Computed values

[EAM (force field)] Co2Pd2Ni3 (No. 44): volume = 12.3 A^3/atom